Calculated properties

r2SCAN meta-GGA gives an O atom (bonded to 2 In and 1 Zn; to 3 In and 1 Zn without the defect; 3.13 Å from the defect) at an O vacancy (charge 0; the missing O was bonded to 2 In and 2 Zn; nearest metals Zn at 1.6 Å, In at 1.7 Å, In at 2.4 Å, Zn at 2.4 Å and Zn at 3.7 Å) in non-crystalline In–Ga–Zn oxide with [In]:[Ga]:[Zn] = 2:1:3 (remark: not checked against measurements; a learned potential made the glass; with the core hole its sign may differ) an initial-state O 1s core-level binding energy shift relative to the O average in the defect-free film of -0.30 eV and a change in the atom's initial-state O 1s binding energy on introducing the defect of -0.12 eV. rev-vdW-DF2 predicts that the reaction of adsorbed Si2H6 with adsorbed Cl to form adsorbed SiH3SiH2 and adsorbed HCl on the Si-terminated (10-12) facet of TaSi2 (remark: this method missed its lab check; an adsorbate has partly split; a lower path, on which other bonds change too, may exist) has an activation energy relative to the separately adsorbed reactants of 2.11 eV.